DFT results

With r2SCAN, we obtain for an In atom (bonded to 5 O; 3.99 Å from the defect) at an O vacancy holding one H (charge -1; as H on metal; the missing O was bonded to 2 In and 2 Zn; nearest metals Zn at 1.7 Å, In at 1.9 Å, Zn at 2.2 Å, In at 2.4 Å and Zn at 3.3 Å) in a-InGaZnO (In:Ga:Zn = 3:1:1) (remark: not checked against measurements; a learned potential made the glass; it may ionize in a larger cell; metals trap two of the electrons, and in HSE06 such forms are almost never as stable as charge +1; without the cell's charged background, about 0.2 eV higher per unit of positive charge; with the core hole its sign may differ) an initial-state In 1s core-level shift (CLS) from the mean In binding energy in the defect-free film of 0.15 eV and a defect-induced initial-state shift in the In 1s binding energy of the same atom of -0.16 eV. With r2SCAN, we obtain for an In atom (bonded to 6 O; 3.72 Å from the defect) at an O vacancy (charge 0; the missing O was bonded to 2 In and 2 Zn; nearest metals In at 1.7 Å, In at 2.0 Å, Zn at 2.1 Å, Zn at 2.5 Å and In at 3.6 Å) in amorphous ternary oxide containing indium and zinc in a mole ratio of 1 to 1 (remark: not checked against measurements; a learned potential made the glass; with the core hole its sign may differ) an initial-state In 1s core-level shift (CLS) from the mean In binding energy in the defect-free film of -0.11 eV and a defect-induced initial-state shift in the In 1s binding energy of the same atom of 0.00 eV. Calculations on an In atom (bonded to 6 O; 3.07 Å from the defect) at an O vacancy holding two H (charge 0; as two H on metals; the missing O was bonded to 3 In; nearest metals In at 1.8 Å, In at 2.3 Å, In at 2.4 Å, In at 3.1 Å and In at 3.3 Å) in amorphous ternary oxide containing indium and zinc in a mole ratio of 5 to 1 with r2SCAN (remark: not checked against measurements; a learned potential made the glass; with the core hole its sign may differ) yield an initial-state In 1s core-level shift (CLS) from the mean In binding energy in the defect-free film of -0.02 eV and a defect-induced initial-state shift in the In 1s binding energy of the same atom of 0.03 eV. Calculations on an In atom (bonded to 4 O; to 5 O without the defect; 1.81 Å from the defect) at an O vacancy (charge 0; the missing O was bonded to 2 In and 1 Zn; nearest metals Zn at 1.6 Å, In at 1.7 Å, In at 1.8 Å, In at 3.3 Å and Zn at 3.6 Å) in amorphous ternary oxide containing indium and zinc in a mole ratio of 1 to 2 with r2SCAN (remark: not checked against measurements; a learned potential made the glass; with the core hole its sign may differ) yield an initial-state In 1s core-level shift (CLS) from the mean In binding energy in the defect-free film of 0.67 eV and a defect-induced initial-state shift in the In 1s binding energy of the same atom of 0.65 eV. With r2SCAN, we obtain for an In atom (neighbours O at 2.04, 2.09, 2.15 and 2.38 Å; H at 1.80 Å; nearest metal In at 3.29 Å; 1.68 Å from the defect) at an O vacancy holding one H (charge +1; as H on metal; the missing O was bonded to 3 In; nearest metals In at 1.7 Å, In at 2.0 Å, In at 3.3 Å, Zn at 3.5 Å and In at 3.6 Å) in amorphous ternary oxide containing indium and zinc in a mole ratio of 2 to 1 (remark: not checked against measurements; a learned potential made the glass; includes a lasting rearrangement of the glass; without the cell's charged background, about 0.2 eV higher per unit of positive charge; with the core hole its sign may differ) an initial-state In 1s core-level shift (CLS) from the mean In binding energy in the defect-free film of 0.06 eV and a defect-induced initial-state shift in the In 1s binding energy of the same atom of 0.29 eV. Calculations on an In atom (bonded to 5 O; to 6 O without the defect; 2.49 Å from the defect) at an O vacancy (charge +2; the missing O was bonded to 4 In; nearest metals In at 2.2 Å, In at 2.5 Å, In at 2.5 Å, In at 2.6 Å and In at 3.1 Å) in a-InGaZnO (In:Ga:Zn = 4:1:1) with r2SCAN (remark: not checked against measurements; a learned potential made the glass; without the cell's charged background, about 0.2 eV higher per unit of positive charge; with the core hole its sign may differ) yield an initial-state In 1s core-level shift (CLS) from the mean In binding energy in the defect-free film of 0.74 eV and a defect-induced initial-state shift in the In 1s binding energy of the same atom of 0.51 eV. Calculations on an In atom (bonded to 5 O and 1 H; to 6 O without the defect; 1.92 Å from the defect) at an O vacancy holding one H (charge -1; as H on metal; the missing O was bonded to 2 In and 1 Ga; nearest metals In at 1.9 Å, In at 2.0 Å, Ga at 2.8 Å, In at 3.4 Å and In at 3.4 Å) in amorphous ternary oxide containing indium and gallium in a mole ratio of 2 to 1 with r2SCAN (remark: not checked against measurements; a learned potential made the glass; it may ionize in a larger cell; metals trap two of the electrons, and in HSE06 such forms are almost never as stable as charge +1; includes a lasting rearrangement of the glass; without the cell's charged background, about 0.2 eV higher per unit of positive charge; with the core hole its sign may differ) yield an initial-state In 1s core-level shift (CLS) from the mean In binding energy in the defect-free film of -0.14 eV and a defect-induced initial-state shift in the In 1s binding energy of the same atom of 0.23 eV. With r2SCAN, we obtain for an In atom (bonded to 6 O; 3.92 Å from the defect) at an O vacancy holding two H (charge 0; as two H on metals; the missing O was bonded to 2 In and 2 Zn; nearest metals In at 2.1 Å, Zn at 2.3 Å, In at 2.4 Å, Zn at 2.6 Å and Zn at 3.7 Å) in a-InGaZnO (In:Ga:Zn = 5:1:3) (remark: not checked against measurements; a learned potential made the glass; with the core hole its sign may differ) an initial-state In 1s core-level shift (CLS) from the mean In binding energy in the defect-free film of -0.36 eV and a defect-induced initial-state shift in the In 1s binding energy of the same atom of -0.16 eV. With r2SCAN, we obtain for an In atom (bonded to 6 O; 3.98 Å from the defect) at interstitial H (charge -1; as H on metal; nearest metals Ga at 1.6 Å, Ga at 2.9 Å, In at 2.9 Å, In at 3.0 Å and Ga at 3.2 Å) in amorphous ternary oxide containing indium and gallium in a mole ratio of 3 to 1 (remark: not checked against measurements; a learned potential made the glass; usually not the lowest form at this charge; without the cell's charged background, about 0.2 eV higher per unit of positive charge; with the core hole its sign may differ) an initial-state In 1s core-level shift (CLS) from the mean In binding energy in the defect-free film of -0.45 eV and a defect-induced initial-state shift in the In 1s binding energy of the same atom of -0.03 eV. Calculations on an In atom (with a share of the trapped electrons; neighbours O at 2.15, 2.21 and 2.22 Å; nearest metal Ga at 2.69 Å; 3.52 Å from the defect) at interstitial H (charge -1; as a hydroxyl; nearest metals Ga at 2.6 Å, Ga at 2.6 Å, In at 2.6 Å, Ga at 2.6 Å and In at 2.7 Å) in amorphous In-Ga-Zn oxide (In:Ga:Zn = 3:2:1) with r2SCAN (remark: not checked against measurements; a learned potential made the glass; it may ionize in a larger cell; metals trap two of the electrons, and in HSE06 such forms are almost never as stable as charge +1; without the cell's charged background, about 0.2 eV higher per unit of positive charge; with the core hole its sign may differ) yield an initial-state In 1s core-level shift (CLS) from the mean In binding energy in the defect-free film of 0.27 eV and a defect-induced initial-state shift in the In 1s binding energy of the same atom of 0.14 eV. With r2SCAN, we obtain for an In atom (bonded to 5 O; 4.00 Å from the defect) at an O vacancy holding one H (charge +1; as H on metal; the missing O was bonded to 1 In, 1 Ga and 1 Zn; nearest metals Ga at 1.7 Å, In at 2.3 Å, Zn at 2.4 Å, In at 3.3 Å and Zn at 3.3 Å) in a-InGaZnO (In:Ga:Zn = 2:1:2) (remark: not checked against measurements; a learned potential made the glass; without the cell's charged background, about 0.2 eV higher per unit of positive charge; with the core hole its sign may differ) an initial-state In 1s core-level shift (CLS) from the mean In binding energy in the defect-free film of 0.64 eV and a defect-induced initial-state shift in the In 1s binding energy of the same atom of 0.21 eV. With r2SCAN, we obtain for an In atom (bonded to 4 O; 3.95 Å from the defect) at interstitial H (charge -1; as H on metal; nearest metals Zn at 1.6 Å, Zn at 1.9 Å, In at 2.2 Å, Zn at 3.0 Å and Zn at 3.1 Å) in amorphous In-Zn oxide (In:Zn = 1:3) (remark: not checked against measurements; a learned potential made the glass; usually not the lowest form at this charge; without the cell's charged background, about 0.2 eV higher per unit of positive charge; with the core hole its sign may differ) an initial-state In 1s core-level shift (CLS) from the mean In binding energy in the defect-free film of 0.14 eV and a defect-induced initial-state shift in the In 1s binding energy of the same atom of -0.07 eV. With r2SCAN, we obtain for an In atom (with a share of the trapped electrons; neighbours O at 2.10, 2.18 and 2.26 Å; nearest metal In at 2.85 Å; 2.63 Å from the defect) at interstitial H (charge -1; as a hydroxyl; nearest metals In at 2.6 Å, In at 2.7 Å, In at 2.8 Å, In at 3.5 Å and In at 3.6 Å) in In$_2$O$_3$ in the amorphous phase (remark: not checked against measurements; a learned potential made the glass; the structure isn't a minimum in HSE06; it may ionize in a larger cell; metals trap two of the electrons, and in HSE06 such forms are almost never as stable as charge +1; includes a lasting rearrangement of the glass; without the cell's charged background, about 0.2 eV higher per unit of positive charge; with the core hole its sign may differ) an initial-state In 1s core-level shift (CLS) from the mean In binding energy in the defect-free film of 0.63 eV and a defect-induced initial-state shift in the In 1s binding energy of the same atom of 0.79 eV. With r2SCAN, we obtain for an In atom (with a share of the trapped electrons; neighbours O at 2.11, 2.20, 2.21 and 2.27 Å; nearest metal In at 3.02 Å; 3.26 Å from the defect) at interstitial H (charge -1; as a hydroxyl; nearest metals Zn at 2.4 Å, Zn at 2.5 Å, Ga at 2.9 Å, Ga at 3.2 Å and In at 3.3 Å) in a-InGaZnO (In:Ga:Zn = 3:1:2) (remark: not checked against measurements; a learned potential made the glass; it may ionize in a larger cell; metals trap two of the electrons, and in HSE06 such forms are almost never as stable as charge +1; includes a lasting rearrangement of the glass; without the cell's charged background, about 0.2 eV higher per unit of positive charge; with the core hole its sign may differ) an initial-state In 1s core-level shift (CLS) from the mean In binding energy in the defect-free film of 0.19 eV and a defect-induced initial-state shift in the In 1s binding energy of the same atom of 0.12 eV. With r2SCAN, we obtain for an In atom (bonded to 5 O; 3.37 Å from the defect) at an O vacancy holding two H (charge +2; as one H on metal and a hydroxyl; the missing O was bonded to 4 Zn; nearest metals Zn at 1.9 Å, Zn at 2.0 Å, Zn at 2.2 Å, Zn at 2.4 Å and Zn at 2.7 Å) in amorphous In-Zn oxide (In:Zn = 1:5) (remark: not checked against measurements; a learned potential made the glass; without the cell's charged background, about 0.2 eV higher per unit of positive charge; with the core hole its sign may differ) an initial-state In 1s core-level shift (CLS) from the mean In binding energy in the defect-free film of 0.20 eV and a defect-induced initial-state shift in the In 1s binding energy of the same atom of 0.01 eV. With r2SCAN, we obtain for an In atom (bonded to 5 O; 3.59 Å from the defect) at an O vacancy (charge 0; the missing O was bonded to 3 In and 1 Ga; nearest metals Ga at 1.8 Å, In at 2.0 Å, In at 2.0 Å, In at 2.8 Å and In at 3.6 Å) in amorphous ternary oxide containing indium and gallium in a mole ratio of 1 to 2 (remark: not checked against measurements; a learned potential made the glass; with the core hole its sign may differ) an initial-state In 1s core-level shift (CLS) from the mean In binding energy in the defect-free film of 0.01 eV and a defect-induced initial-state shift in the In 1s binding energy of the same atom of -0.05 eV. With r2SCAN, we obtain for an In atom (bonded to 6 O; 3.87 Å from the defect) at an O vacancy holding one H (charge -1; as H on metal; the missing O was bonded to 1 In, 1 Ga and 2 Zn; nearest metals Zn at 1.6 Å, Ga at 1.7 Å, Zn at 2.0 Å, In at 2.6 Å and Zn at 3.2 Å) in a-InGaZnO (In:Ga:Zn = 4:2:3) (remark: not checked against measurements; a learned potential made the glass; it may ionize in a larger cell; metals trap two of the electrons, and in HSE06 such forms are almost never as stable as charge +1; without the cell's charged background, about 0.2 eV higher per unit of positive charge; with the core hole its sign may differ) an initial-state In 1s core-level shift (CLS) from the mean In binding energy in the defect-free film of 0.27 eV and a defect-induced initial-state shift in the In 1s binding energy of the same atom of -0.16 eV. Calculations on an In atom (neighbours O at 2.13, 2.18, 2.22, 2.25 and 2.41 Å; H at 1.90 Å; nearest metal Zn at 3.20 Å; 1.9 Å from the defect) at interstitial H (charge -1; as H on metal; nearest metals In at 1.9 Å, In at 2.0 Å, Ga at 3.0 Å, Ga at 3.2 Å and In at 3.4 Å) in amorphous In-Ga-Zn oxide (In:Ga:Zn = 2:3:1) with r2SCAN (remark: not checked against measurements; a learned potential made the glass; the structure isn't a minimum in HSE06; usually not the lowest form at this charge; without the cell's charged background, about 0.2 eV higher per unit of positive charge; with the core hole its sign may differ) yield an initial-state In 1s core-level shift (CLS) from the mean In binding energy in the defect-free film of 0.25 eV and a defect-induced initial-state shift in the In 1s binding energy of the same atom of -0.14 eV. With r2SCAN, we obtain for an In atom (bonded to 6 O; 3.84 Å from the defect) at an O vacancy holding one H (charge -1; as H on metal; the missing O was bonded to 2 Ga and 1 Zn; nearest metals Ga at 1.5 Å, Ga at 1.5 Å, Zn at 2.0 Å, Zn at 3.8 Å and In at 3.8 Å) in InGaZnO$_4$ in the amorphous phase (remark: not checked against measurements; a learned potential made the glass; metals trap two of the electrons, and in HSE06 such forms are almost never as stable as charge +1; without the cell's charged background, about 0.2 eV higher per unit of positive charge; with the core hole its sign may differ) an initial-state In 1s core-level shift (CLS) from the mean In binding energy in the defect-free film of 0.33 eV and a defect-induced initial-state shift in the In 1s binding energy of the same atom of 0.02 eV. With r2SCAN, we obtain for an In atom (bonded to 5 O; 2.92 Å from the defect) at interstitial H (charge -1; as a hydroxyl; nearest metals Zn at 2.5 Å, Ga at 2.7 Å, Zn at 2.7 Å, In at 2.9 Å and In at 2.9 Å) in amorphous In-Ga-Zn oxide (In:Ga:Zn = 2:1:3) (remark: not checked against measurements; a learned potential made the glass; it may ionize in a larger cell; metals trap two of the electrons, and in HSE06 such forms are almost never as stable as charge +1; includes a lasting rearrangement of the glass; without the cell's charged background, about 0.2 eV higher per unit of positive charge; with the core hole its sign may differ) an initial-state In 1s core-level shift (CLS) from the mean In binding energy in the defect-free film of -0.30 eV and a defect-induced initial-state shift in the In 1s binding energy of the same atom of -0.06 eV. Calculations on an In atom (bonded to 5 O; 3.60 Å from the defect) at interstitial H (charge +1; as a hydroxyl; nearest metals Ga at 2.5 Å, Ga at 2.5 Å, Ga at 3.3 Å, Zn at 3.4 Å and Ga at 3.5 Å) in a-InGaZnO (In:Ga:Zn = 1:3:2) with r2SCAN (remark: not checked against measurements; a learned potential made the glass; without the cell's charged background, about 0.2 eV higher per unit of positive charge; with the core hole its sign may differ) yield an initial-state In 1s core-level shift (CLS) from the mean In binding energy in the defect-free film of 0.55 eV and a defect-induced initial-state shift in the In 1s binding energy of the same atom of 0.11 eV. Calculations on an In atom (bonded to 4 O; 3.67 Å from the defect) at an O vacancy with one H 3.1 Å away (charge -1; as H on metal; the missing O was bonded to 4 In; the metals nearest to the vacant site are In at 1.7 Å, In at 1.9 Å, In at 2.2 Å, In at 3.1 Å and In at 3.7 Å) in amorphous In-Ga-Zn oxide (In:Ga:Zn = 10:1:1) with r2SCAN (remark: not checked against measurements; a learned potential made the glass; it may ionize in a larger cell; metals trap two of the electrons, and in HSE06 such forms are almost never as stable as charge +1; without the cell's charged background, about 0.2 eV higher per unit of positive charge; with the core hole its sign may differ) yield an initial-state In 1s core-level shift (CLS) from the mean In binding energy in the defect-free film of 0.15 eV and a defect-induced initial-state shift in the In 1s binding energy of the same atom of 0.10 eV. Calculations on an In atom (bonded to 6 O; 3.15 Å from the defect) at interstitial H (charge -1; as H on metal; nearest metals In at 1.8 Å, In at 1.9 Å, Zn at 2.7 Å, Zn at 3.0 Å and In at 3.2 Å) in a-InGaZnO (In:Ga:Zn = 2:1:1) with r2SCAN (remark: not checked against measurements; a learned potential made the glass; usually not the lowest form at this charge; without the cell's charged background, about 0.2 eV higher per unit of positive charge; with the core hole its sign may differ) yield an initial-state In 1s core-level shift (CLS) from the mean In binding energy in the defect-free film of 0.24 eV and a defect-induced initial-state shift in the In 1s binding energy of the same atom of 0.21 eV. With r2SCAN, we obtain for an In atom (with a share of the trapped electrons; neighbours O at 2.11, 2.11 and 2.24 Å; nearest metal In at 2.91 Å; 3.6 Å from the defect) at an O vacancy holding one H (charge -1; as H on metal; the missing O was bonded to 1 In and 2 Ga; nearest metals Ga at 1.9 Å, Ga at 1.9 Å, Zn at 3.0 Å, Ga at 3.1 Å and Ga at 3.2 Å) in a-InGaZnO (In:Ga:Zn = 1:2:1) (remark: not checked against measurements; a learned potential made the glass; it may ionize in a larger cell; metals trap two of the electrons, and in HSE06 such forms are almost never as stable as charge +1; includes a lasting rearrangement of the glass; without the cell's charged background, about 0.2 eV higher per unit of positive charge; with the core hole its sign may differ) an initial-state In 1s core-level shift (CLS) from the mean In binding energy in the defect-free film of -0.09 eV and a defect-induced initial-state shift in the In 1s binding energy of the same atom of 0.23 eV.